Computed values

CF2O on W(110); rev-vdW-DF2 (remark: some starts fell apart, so it may be short-lived); closest O(ads)–W(surf) contact: 2.21 Å; closest C(ads)–W(surf) contact: 2.26 Å; d_O–C of the adsorbed species: 1.50 Å; d_C–F of the adsorbed species: 1.38 Å
a 4-layer stack of InSe in AbbA CaaC BccB CbbC stacking, sites lettered from the bottom, anions in capitals; HSE06 on r2SCAN+rVV10 geometries (remark: not checked against measurements); valence-band maximum (VBM) energy referenced to the upper vacuum level, at a fraction 0.11 of the path from Γ to K: -5.932 eV; VBM weight on layer 1 from the bottom: 15 %; VBM weight on layer 2 from the bottom: 36 %; VBM weight on layer 3 from the bottom: 35 %; VBM weight on layer 4 from the bottom: 14 %; EC(Γ) − E_vac,top: -4.420 eV
SrRuO3(001)/wz-AlN(0001)/SrRuO3(001) heterostructure in short circuit with RuO2 electrode termination at both interfaces, 8 cation planes thick, cubic perovskite SrRuO3 strained to fit the film, single domain; PBEsol with a finer k-mesh on r2SCAN+rVV10 geometries (remark: the same calculation in HSE06 missed its lab check; an electrode reconstructed; an interface reacted; sensitive to spin); n-type Schottky barrier with polarisation pointing away from the interface: 2.66 eV; electron barrier height for polarization directed toward the interface: 1.90 eV; hole SBH at the interface on the tail side of the polarization vector: 1.54 eV; hole injection barrier at the electrode to which the polarization points: 2.30 eV
interstitial H near SiO2 on polar GaN faces, 2.2 Å inside GaN from interface 2, where its N face (000-1) meets SiO2, charge +1 geometry bonded to 1 N, charge -1 geometry bonded to 3 Ga; hybrid DFT (HSE06) (remark: one site in one model); net magnetic moment (spin only) in charge state -1: 0.00 μB; nearest-neighbour distance of the H atom (H–Ga), q = -1: 1.744 Å; IAO charge of the H atom, charge state -1: -0.23 e
wurtzite GaN with 41.7% Er on the cation sublattice, zero stress, single Ga28Er20N48 SQS, homogeneous polarization switching via the nonpolar h-BN-like phase; HSE06 on r2SCAN+rVV10 geometries (remark: not checked against measurements); ΔEsw (switching barrier): 190.6 meV per formula unit
C_i at the Σ9(221)[1-10] STGB in NiAl (CsCl type), solute concentration per unit boundary area: 1.35 nm⁻²; DFT (r2SCAN) (remark: not checked against measurements; a lower structure may exist); segregation energy at the most favorable site relative to the corresponding bulk NiAl site, negative if segregating: -1.14 eV
ZrO2:Sr (Pca2₁, 3.12% cation-site substitution, 1.56% of O sites vacant for charge balance), (001) epitaxial film, +2% biaxial strain, alloy modeled by one Zr31SrO63 SQS; r2SCAN+rVV10 (remark: not checked against measurements); lattice constant a: 5.387 Å; b lattice parameter: 5.167 Å; c-axis length: 5.047 Å
clean Si(001)-2×1, calculated in a cell of four dimers, neutral C atom on Si's site, 1.18 nm² cell; HSE06-D3(BJ)//r2SCAN+rVV10 (remark: r2SCAN+rVV10 missed its lab check); segregation energy from the ninth atomic layer to the top atomic layer (negative if favourable): -0.76 eV; segregation energy from the ninth atomic layer to the third atomic layer (between the dimer rows) (negative if favourable): 0.51 eV; segregation energy from the ninth atomic layer to the third atomic layer (under a dimer row) (negative if favourable): -0.59 eV; segregation energy from the ninth atomic layer to the fourth atomic layer (between the dimer rows) (negative if favourable): 0.42 eV; segregation energy from the ninth atomic layer to the fourth atomic layer (under a dimer row) (negative if favourable): -0.66 eV; segregation energy from the ninth atomic layer to the sixth atomic layer (negative if favourable): -0.05 eV
adsorbed Ni atom (Ni_ad) on free-standing monolayer 1T-ZrS2; r2SCAN+rVV10 (remark: not checked against measurements); binding energy of the free neutral atom to the sheet (positive if bound): 4.51 eV
amorphous InZnO_x (In/Zn = 1/3), O atom (bonded to 2 In and 2 Zn; 3.14 Å from the defect) at an O vacancy holding one H (charge +1; as H on metal; the missing O was bonded to 2 In and 1 Zn; nearest metals Zn at 1.8 Å, In at 2.1 Å, Zn at 2.7 Å, In at 2.7 Å and Zn at 2.9 Å); LAK on r2SCAN geometries (remark: such values missed their lab check; a learned potential made the glass; includes a lasting rearrangement of the glass); electric quadrupole coupling constant C_Q of the O-17 nucleus: 3.32 MHz
α-cristobalite SiO2 (101) with silanol number αOH = 4.9 nm⁻² (single silanols), N atom (in C6H19GaN3; bonded to 2 C and Ga; accepting an H bond from O) of reacted Ga(NMe2)3 (turned into C6H19GaN3 (with H from the slab, on O)), surface coverage 0.61 nm⁻²; HSE06 ΔSCF on r2SCAN+rVV10 geometries (remark: not checked against measurements; other products may be lower); core-level N 1s binding-energy shift (relative to N bonded to 2 C and Ga in gaseous Ga(NMe2)3): 0.83 eV
clean Cu(110) surface after uptake of 11.2 Br atoms/nm², 0.72 nm^2 surface supercell; RPBE//r2SCAN+rVV10 (remark: a rebuilt layer, which a real surface needn't reach; r2SCAN+rVV10 missed its lab check on level shifts); work function (WF): 5.67 eV; work function change relative to the unmodified surface: 1.37 eV
amorphous InGaZnO4 surface bearing 6.9 OH groups per nm², reaction [C4H9S]* + MoO2Cl2 → Cl* + [C4H9S]MoO2Cl at a full inhibitor layer of butanethiol (bound by BuSH + OH* → C4H9S* + H2O; 5.2 per nm²), at a gas pressure of 10 Pa, in a 1.16 nm² simulation cell; transition-state theory on optB88-vdW//r2SCAN+rVV10 (remark: not checked against measurements; from a constrained structure, not a true saddle; one patch of a glass that a learned potential made; the slab has a lower form; the top may be a constrained point on the way into the layer; with estimated vibrations); log10(net TOF / s⁻¹) at 250 °C, without competing reactions: -0.7; log10(net TOF / s⁻¹) at 400 °C, without competing reactions: -0.6; log10(net TOF / s⁻¹) at 550 °C, without competing reactions: -0.5
hydrogen-terminated silicon (111) with one Si-H bond per top-layer atom, etch step (*Si)GeH(OH)2 + HF(g) + H2O(g) → *SiH + GeHF(OH)2(g) + H2O(g) (HF breaking the last Ge-Si back bond, with H2O as the proton's relay), supercell cross-section 1.15 nm²; HSE06-D3(BJ)//r2SCAN+rVV10 (remark: not checked against measurements); co-adsorption energy of the two reactant molecules (negative if bound): -1.09 eV; reaction energy from separated reactants to separated products: -0.02 eV; ΔE_rxn from isolated reactants to adsorbed products (before desorption): -0.75 eV; combined desorption energy of the two volatile products: 0.73 eV
NaCl-type GaN with 25% Zn and 25% Hf substitution on the cation sublattice, unstressed, disorder represented by a single Ga24Zn12Hf12N48 quasirandom cell; HSE06 on r2SCAN+rVV10 geometries (remark: not checked against measurements); valence band offset relative to the wurtzite phase (anion-aligned): -0.09 eV; CBO with respect to the wurtzite phase (anion-aligned, positive if higher than in wurtzite): 0.15 eV
orthorhombic YPt2Si (Pnma), DFT structure at the r2SCAN level, a axis longest and c shortest; r2SCAN + Boltzmann transport with a constant mean free path (remark: this method missed its lab check); ordinary Hall coefficient R0 at 295 K in a weak field parallel to a (negative for electron-like carriers): -3.67 ×10⁻¹⁰ m³/C; ordinary Hall coefficient R0 at 295 K in a weak field parallel to b (negative for electron-like carriers): -6.45 ×10⁻¹⁰ m³/C; ordinary Hall resistivity per unit field ρH/B at 295 K for weak B along c (negative for electron-like conduction): -4.90 ×10⁻¹⁰ m³/C; ordinary RH at 295 K (low-field limit, directional average, negative if electron-like): -5.01 ×10⁻¹⁰ m³/C
pair of neutral Ne and Na atoms in vacuum, lowest state found, positive when the dipole vector (− to +) points toward Na; scalar-relativistic r2SCAN; electric dipole moment at an internuclear distance of 0.1 Å: 0.74 D; electric dipole moment at an internuclear distance of 0.125 Å: -0.15 D; electric dipole moment at an internuclear distance of 0.15 Å: -0.29 D; electric dipole moment at an internuclear distance of 0.2 Å: -0.33 D; electric dipole moment at an internuclear distance of 0.25 Å: -0.34 D; electric dipole moment at an internuclear distance of 0.3 Å: 0.00 D
amorphous In-Ga-Zn-O (In:Ga:Zn = 4:2:3), In atom (with a share of the trapped electrons; neighbours O at 2.12, 2.13, 2.13 and 2.14 Å; nearest metal In at 2.89 Å; 2.88 Å from the defect) at interstitial H (charge -1; as a hydroxyl; nearest metals Zn at 2.4 Å, Zn at 2.4 Å, Ga at 2.5 Å, Zn at 2.6 Å and Ga at 2.8 Å); LAK on r2SCAN geometries (remark: such values missed their lab check, which had only other elements; a learned potential made the glass; it may ionize in a larger cell; metals trap two of the electrons, and in HSE06 such forms are almost never as stable as charge +1); ¹¹⁵In NMR quadrupolar coupling parameter C_Q: 223 MHz; electric-field-gradient (EFG) asymmetry η: 0.45
elementary step CH3CCH3* → CH3CCH2* + H* over the silicon-terminated (021) facet of C49-phase TiSi2 (axis convention a < c < b); RPBE//rev-vdW-DF2; forward barrier Ea,fwd, referenced to the adsorbed reactant: 0.62 eV
reaction H2* + F* → HF* + H* on Al-terminated γ-TiAl(110); RPBE//rev-vdW-DF2 (remark: not checked against measurements); surface reaction energy ΔE, each adsorbate in its own cell: 0.63 eV
amorphous MgSiO3, reaction Si-O + NH3 → Si-NH2 + H-O of one molecule with one Si-O bond, at one 1.61 Å bond picked as typical, with the attacked Si bonded to 4 O, and the leaving O to 1 Si and 3 Mg at angles of 82°, 99° and 113° to the bond; r2SCAN+rVV10 (remark: barely checked against measurements; a learned potential made the glass; other bonds change too; probably about 0.2 eV too low, to judge by coupled cluster on molecules; the search is unsure in glasses with a metal; includes the molecule's move from another atom, where it may react more easily; the attacked bond doesn't fully break); barrier height from the molecule's lowest-energy configuration adjacent to the bond: 1.61 eV
perovskite (CaTiO3)_8 containing 1 Ca-site La and 1 Ti-site Ga, monodomain at 0 K and constant strain, one unstressed quasi-random configuration, SG P1, pseudocubic lattice parameters a ≤ b ≤ c; DFT (PBEsol) (remark: the same calculation in r2SCAN+rVV10 missed its lab check; the cell is polar, so this may be a frozen ferroelectric's response; r2SCAN+rVV10 overestimates undoped CaTiO3's permittivity); dielectric constant along b between fields of ±1 MV/cm: 138; ΔPb at 1 MV/cm (stiffer polarity): 9.23 μC cm⁻²; b-axis energy storage density (ESD) at 1 MV/cm in the stiffer sense: 3.98 J/cm³; P(1 MV/cm) − P(0) along the softer sense of b: 15.00 μC cm⁻²; energy storage density at 1 MV/cm along b, in the softer direction: 5.38 J/cm³
hydroxylated bixbyite In2O3(111), with 3.4 bridging OH per nm², reaction O-InMe2* + H2O → O-InMe(OH)* + CH4 (co-reactant's ligand exchange; following O-H* + InMe3 → O-InMe2* + CH4; the grafted In is bonded to one O and one OH of the surface), 1.78 nm² cell; ωB97M-V//r2SCAN+rVV10 (remark: r2SCAN+rVV10 missed its lab check on barriers; a higher saddle may lie on the way; the barrier may be largely the molecule's release from another site); energy barrier measured from the adsorbed state: 1.68 eV; TS energy vs. separated reactants: 0.63 eV; reverse barrier from the adsorbed products: 1.71 eV
L21 LuCu2In; DFT (PBEsol) (remark: not checked against measurements); SF, summed over both spins: 23.1 Å⁻²; mean Fermi velocity vF: 7.55 ×10⁵ m/s; electronic density of states at the Fermi energy, N(EF): 0.357 states/(eV atom)
amorphous HfO2 surface bearing 6.7 OH groups per nm², reaction OH* + Hthd → thd* + H2O (Hthd = 2,2,6,6-tetramethyl-3,5-heptanedione (enol)), at a gas pressure of 10 Pa, in a 2.39 nm² simulation cell; transition-state theory on optB88-vdW//r2SCAN+rVV10 (remark: r2SCAN+rVV10 missed its lab check on sticking probabilities; no saddle was found; one patch of a glass that a learned potential made; other bonds change too; with estimated vibrations); log10(net TOF / s⁻¹) at 150 °C, without competing reactions: 3.6; log10(net TOF / s⁻¹) at 250 °C, without competing reactions: 4.2; log10(net TOF / s⁻¹) at 350 °C, without competing reactions: 4.2; log10(net TOF / s⁻¹) at 450 °C, without competing reactions: 4.1
single CuInP2S6-type layer of CuInP2S6, nonpolar phase at the polar phase's lattice constants, under -2% biaxial strain; DFT (PBEsol) (remark: not checked against measurements); energy difference from the polar phase: 163.53 meV per 10-atom cell
gas-phase reaction CH3C(CH2)NC(CH3)NC(CH3)CH3 → CH3C(CH2)NCCH3 + CH3C(CH3)N; a collision-limit estimate on ωB97M-V//PBE0-D3(BJ) with Lindemann falloff (remark: not checked against measurements); log10(k_max / s⁻¹) at 300 °C in 100 Pa N2, with k_max an upper bound on the rate constant: -10.3
dissociative (e,2e) ionization of gas-phase SiH3(NH2) to NH2⁺ and neutral SiH3; PBE0-D3(BJ)//ωB97X-D3(BJ) (remark: not checked against measurements); thermodynamic threshold (T = 0 K): 15.27 eV
reaction C(OH)(g) + e⁻ → C⁻(g) + OH(g); B2GP-PLYP-D3(BJ)//ωB97X-D3(BJ) (remark: not checked against measurements); thermodynamic threshold (T = 0 K): 4.27 eV
orthorhombic ScGe (Cmcm), J ⟂ [001] within the (110) surface plane, single crystal, Fuchs-Sondheimer-type diffuse surfaces with p = 0; r2SCAN + a Boltzmann size-effect model (remark: not checked against measurements; its bulk resistivity comes from a calculation that missed its lab check); ρ(295 K) of a square wire, w = h = 5 nm: 125 uOhm cm; ρ(295 K) of a square wire, w = h = 10 nm: 78.7 uOhm cm; ρ(295 K) of a square wire, w = h = 20 nm: 56.3 uOhm cm
rutile TiO2 with 2 Y for Ti and 1 O vacancy in 8 formula units, lowest arrangement found, (101) film clamped to the lattice of RuO2, space group P1, the ideal rutile cell's axes, single domain at 0 K and fixed strain; DFT (LDA) (remark: the same calculation in r2SCAN+rVV10 missed its lab check; the rutile cell is partly reconstructed; the cell is polar, so this may be a frozen ferroelectric's response; r2SCAN+rVV10 missed a lab check of how strain shifts anatase's soft mode; undoped rutile TiO2 comes out much too soft); induced out-of-plane polarisation at a field of 1 MV/cm, in the softer sense: 3.86 μC cm⁻²; ESD (1 MV/cm, field normal to film, softer sense): 1.94 J/cm³
co-substituted orthorhombic HfO2 (space group Pbcn, No. 60) with 12.5% Ta occupancy of the cation sites and 6.25% N occupancy of the anion sites, unstressed, disorder represented by a single Hf28Ta4O60N4 quasirandom cell; r2SCAN+rVV10; effective coordination number around N: 2.6; mean bond distance of N to its bonded neighbours: 1.995 Å